Simulation summary

Task: estimate the r²SCAN+U+rVV10 result for Mn(NH2SO3)2·4H2O (space group P21/c).
Answer: convex hull distance ΔE_hull 60 meV per atom and ρ_calc 2.22 g/cm³

Q: What does r2SCAN meta-GGA give for Fe3Cr12S20 (space group P-1)?
A: The E_f is -0.9 eV atom⁻¹.